DFT results

r²SCAN gives Ag<sub>2</sub>CrF<sub>8</sub> (P-1) an atomic volume of 14.3 Å3/atom.
r²SCAN gives Cu<sub>4</sub>GaHo<sub>2</sub>Si<sub>3</sub> (P4mm) (remark: 4f moments left out) a magnetization M of 0.00 μB per atom.
r²SCAN predicts that O<sub>7</sub>Sb<sub>3</sub>V (P-1) has an electronic part of the relative permittivity at the r²SCAN level of 4.80.
r²SCAN gives Al<sub>2</sub>BiLaO<sub>6</sub> (Imm2) a G-modulus of 110 GPa and an elastic modulus of 271 GPa.